First-principles data

LAK on r²SCAN geometries predicts that an O atom (neighbours Ga at 1.82 Å (which has 4 O), Ga at 1.91 Å (4 O), Ga at 2.05 Å (5 O); 1.87 Å from the defect) at an O vacancy (charge +1; the missing O was bonded to 3 Ga; nearest metals Ga at 1.7 Å, Ga at 2.0 Å, Ga at 2.3 Å, Ga at 3.3 Å and Ga at 3.3 Å) in amorphous Ga₂O₃ (remark: a learned potential made the glass; this form is never the stable one in HSE06) has a s-like net spin within the atom's PAW radius of 0.007 electrons and a np↑ − np↓ within the atomic PAW sphere of 0.061 electrons. HSE06 on r²SCAN geometries predicts that a Zn atom (neighbours O at 1.93, 2.00, 2.15 and 2.17 Å; H at 1.73 Å; nearest metal Ga at 2.74 Å; 1.73 Å from the defect) at an O vacancy holding one H (charge 0; as H on metal; the missing O was bonded to 2 Ga and 1 Zn; nearest metals Ga at 1.8 Å, Zn at 2.0 Å, Ga at 2.4 Å, Zn at 2.5 Å and Zn at 3.1 Å) in a-In–Ga–Zn–O with cation ratio In:Ga:Zn = 1:3:6 (remark: a learned potential made the glass; it may ionize in a larger cell; this form is never the stable one in HSE06) has a s-like net spin within the atom's PAW radius of 0.017 electrons, a np↑ − np↓ within the atomic PAW sphere of 0.017 electrons and an on-site d spin population (PAW sphere) of 0.009 electrons. LAK on r²SCAN geometries predicts that an O atom (neighbours Ga at 1.82 Å (which has 4 O), Ga at 1.83 Å (3 O), Zn at 2.19 Å (4 O); 1.87 Å from the defect) at an O vacancy holding one H (charge 0; as H on metal; the missing O was bonded to 1 Ga and 2 Zn; nearest metals Zn at 1.5 Å, Zn at 2.1 Å, Ga at 2.7 Å, Ga at 3.0 Å and Ga at 3.4 Å) in amorphous Ga-Zn oxide (Ga:Zn = 1:1) (remark: a learned potential made the glass; this form is never the stable one in HSE06) has a s-like net spin within the atom's PAW radius of 0.005 electrons and a np↑ − np↓ within the atomic PAW sphere of 0.066 electrons. HSE06 on r²SCAN geometries predicts that an O atom (neighbours Zn at 1.96 Å (which has 3 O), In at 2.12 Å (5 O), Zn at 2.20 Å (4 O), In at 2.24 Å (6 O); 2.62 Å from the defect) at an O vacancy (charge +1; the missing O was bonded to 4 Zn; nearest metals Zn at 1.7 Å, Zn at 2.0 Å, Zn at 2.4 Å, Zn at 2.5 Å and Zn at 3.4 Å) in amorphous indium zinc oxide with an atomic In:Zn ratio of 1:3 (remark: a learned potential made the glass; this form is never the stable one in HSE06) has a s-like net spin within the atom's PAW radius of 0.007 electrons and a np↑ − np↓ within the atomic PAW sphere of 0.031 electrons. HSE06 on r²SCAN geometries predicts that a Zn atom (neighbours O at 1.87, 1.91, 2.09 and 2.35 Å; H at 1.82 Å; nearest metal Ga at 3.08 Å; 1.82 Å from the defect) at interstitial H (charge 0; as H on metal; nearest metals Zn at 1.8 Å, Zn at 1.8 Å, Zn at 3.4 Å, Zn at 3.4 Å and Ga at 3.5 Å) in low-density a-InGaZnO₄ model with ρ = 5.53 g·cm⁻³ (remark: a learned potential made the glass; this form is never the stable one in HSE06) has a s-like net spin within the atom's PAW radius of -0.011 electrons, a np↑ − np↓ within the atomic PAW sphere of 0.012 electrons and an on-site d spin population (PAW sphere) of 0.055 electrons. HSE06 on r²SCAN geometries gives an O atom (neighbours Zn at 1.99 Å (which has 4 O), In at 2.22 Å (5 O), In at 2.24 Å (6 O), In at 2.24 Å (6 O); 2.52 Å from the defect) with the most spin in its sphere at interstitial H (charge 0; as H on metal; nearest metals Zn at 1.7 Å, Zn at 1.8 Å, In at 2.4 Å, Zn at 3.2 Å and In at 3.3 Å) in amorphous In-Zn oxide (In:Zn = 1:1) (remark: a learned potential made the glass; the structure isn't a minimum in HSE06; this form is never the stable one in HSE06) a s-like net spin within the atom's PAW radius of 0.004 electrons and a np↑ − np↓ within the atomic PAW sphere of 0.160 electrons. HSE06 on r²SCAN geometries predicts that a Ga atom (neighbours O at 1.80, 1.91, 2.02, 2.03 and 2.04 Å; nearest metal Ga at 2.82 Å; 3.0 Å from the defect) at interstitial H (charge 0; as H on metal; nearest metals Zn at 2.0 Å, Zn at 2.1 Å, Ga at 2.8 Å, Zn at 2.9 Å and Ga at 3.0 Å) in a-In–Ga–Zn–O with cation ratio In:Ga:Zn = 2:2:1 (remark: a learned potential made the glass; this form is never the stable one in HSE06) has a s-like net spin within the atom's PAW radius of -0.001 electrons, a np↑ − np↓ within the atomic PAW sphere of -0.001 electrons and an on-site d spin population (PAW sphere) of 0.000 electrons. HSE06 on r²SCAN geometries predicts that an In atom (neighbours O at 2.10, 2.11, 2.14, 2.16, 2.31 and 2.37 Å; nearest metal In at 2.99 Å; 4.02 Å from the defect) at an O vacancy holding one H (charge 0; as H on metal; the missing O was bonded to 2 In, 1 Ga and 1 Zn; nearest metals In at 1.9 Å, In at 2.0 Å, In at 2.6 Å, In at 2.8 Å and Ga at 3.4 Å) in a-In–Ga–Zn–O with cation ratio In:Ga:Zn = 2:3:1 (remark: a learned potential made the glass; this form is never the stable one in HSE06) has a s-like net spin within the atom's PAW radius of 0.003 electrons, a np↑ − np↓ within the atomic PAW sphere of 0.000 electrons and an on-site d spin population (PAW sphere) of 0.000 electrons. HSE06 on r²SCAN geometries predicts that an O atom (neighbours Ga at 1.88 Å (which has 4 O), Ga at 1.92 Å (4 O), Ga at 1.96 Å (4 O); 1.71 Å from the defect) at an O vacancy (charge +1; the missing O was bonded to 3 Ga; nearest metals Ga at 1.8 Å, Ga at 1.8 Å, Ga at 2.1 Å, Ga at 3.6 Å and Ga at 3.7 Å) in amorphous indium gallium oxide with an atomic In:Ga ratio of 1:5 (remark: a learned potential made the glass; this form is never the stable one in HSE06) has a s-like net spin within the atom's PAW radius of 0.011 electrons and a np↑ − np↓ within the atomic PAW sphere of 0.037 electrons. DFT-r2SCAN gives a Ga atom (neighbours O at 1.82, 1.89, 1.89 and 1.91 Å; nearest metal Zn at 2.76 Å; 2.76 Å from the defect) at interstitial H (charge 0; as H on metal; nearest metals Zn at 1.7 Å, Ga at 2.8 Å, Ga at 2.8 Å, Zn at 3.0 Å and Zn at 3.1 Å) in amorphous In-Ga-Zn oxide (In:Ga:Zn = 1:3:2) (remark: a learned potential made the glass; the structure isn't a minimum in HSE06; this form is never the stable one in HSE06) a s-like net spin within the atom's PAW radius of -0.001 electrons, a np↑ − np↓ within the atomic PAW sphere of -0.002 electrons and an on-site d spin population (PAW sphere) of 0.000 electrons. HSE06 on r²SCAN geometries gives an H atom (neighbours Zn at 1.68 Å (which has 3 O), Ga at 1.77 Å (3 O); nearest O at 2.54 and 2.74 Å) at an O vacancy holding one H (charge 0; as H on metal; the missing O was bonded to 1 Ga and 3 Zn; nearest metals Ga at 1.6 Å, Zn at 2.0 Å, Zn at 2.1 Å, Zn at 2.8 Å and Ga at 3.2 Å) in amorphous Ga-Zn oxide (Ga:Zn = 1:5) (remark: a learned potential made the glass; this form is never the stable one in HSE06) a s-like net spin within the atom's PAW radius of 0.053 electrons. DFT-r2SCAN gives an O atom (neighbours Ga at 2.04 Å (which has 5 O), In at 2.06 Å (6 O), In at 2.15 Å (6 O), In at 2.27 Å (5 O); 2.95 Å from the defect) at an O vacancy (charge +1; the missing O was bonded to 2 In and 2 Ga; nearest metals In at 2.1 Å, Ga at 2.3 Å, In at 2.3 Å, Ga at 2.4 Å and In at 3.0 Å) in a-In–Ga–Zn–O with cation ratio In:Ga:Zn = 3:2:1 (remark: a learned potential made the glass; it may ionize in a larger cell; this form is never the stable one in HSE06) a s-like net spin within the atom's PAW radius of 0.006 electrons and a np↑ − np↓ within the atomic PAW sphere of 0.025 electrons. LAK on r²SCAN geometries predicts that an In atom (neighbours O at 2.03, 2.10, 2.11 and 2.13 Å; nearest metal Zn at 2.99 Å; 2.29 Å from the defect) at an O vacancy (charge +1; the missing O was bonded to 3 In; nearest metals In at 2.1 Å, In at 2.3 Å, In at 3.0 Å, Zn at 3.4 Å and Zn at 3.4 Å) in a-In–Ga–Zn–O with cation ratio In:Ga:Zn = 3:1:2 (remark: a learned potential made the glass; it may ionize in a larger cell; this form is never the stable one in HSE06) has a s-like net spin within the atom's PAW radius of 0.013 electrons, a np↑ − np↓ within the atomic PAW sphere of 0.005 electrons and an on-site d spin population (PAW sphere) of 0.005 electrons. LAK on r²SCAN geometries predicts that a Ga atom (neighbours O at 1.87, 1.93, 1.97 and 2.01 Å; nearest metal Ga at 2.96 Å; 1.94 Å from the defect) with the most spin in its sphere at an O vacancy (charge +1; the missing O was bonded to 3 Ga; nearest metals Ga at 1.9 Å, Ga at 2.1 Å, Ga at 2.2 Å, Zn at 2.9 Å and Ga at 3.0 Å) in amorphous gallium zinc oxide with an atomic Ga:Zn ratio of 5:1 (remark: a learned potential made the glass; it may ionize in a larger cell; this form is never the stable one in HSE06) has a s-like net spin within the atom's PAW radius of 0.094 electrons, a np↑ − np↓ within the atomic PAW sphere of 0.054 electrons and an on-site d spin population (PAW sphere) of 0.007 electrons. LAK on r²SCAN geometries predicts that an O atom (neighbours Zn at 1.97 Å (which has 4 O), Zn at 2.03 Å (5 O), In at 2.18 Å (5 O), In at 2.26 Å (6 O); 2.44 Å from the defect) at interstitial H (charge 0; as H on metal; nearest metals Zn at 1.7 Å, Zn at 1.8 Å, In at 2.3 Å, In at 2.7 Å and Zn at 3.5 Å) in amorphous indium zinc oxide with an atomic In:Zn ratio of 1:2 (remark: a learned potential made the glass; this form is never the stable one in HSE06) has a s-like net spin within the atom's PAW radius of 0.003 electrons and a np↑ − np↓ within the atomic PAW sphere of 0.071 electrons. HSE06 on r²SCAN geometries gives a Ga atom (neighbours O at 1.84, 1.87 and 1.88 Å; nearest metal In at 3.03 Å; 1.68 Å from the defect) with the most spin in its sphere at an O vacancy (charge +1; the missing O was bonded to 2 Ga and 1 Zn; nearest metals Ga at 1.7 Å, Zn at 2.0 Å, Ga at 2.3 Å, Zn at 3.0 Å and In at 3.1 Å) in a-In–Ga–Zn–O with cation ratio In:Ga:Zn = 2:1:2 (remark: a learned potential made the glass; it may ionize in a larger cell; this form is never the stable one in HSE06) a s-like net spin within the atom's PAW radius of 0.114 electrons, a np↑ − np↓ within the atomic PAW sphere of 0.098 electrons and an on-site d spin population (PAW sphere) of 0.009 electrons.